First-principles data

Task: estimate the DFT-LDA result for hexagonal Ni$_5$La(11-20) (space group P6/mmm, #191).
Answer: surface energy 2.19 J/m²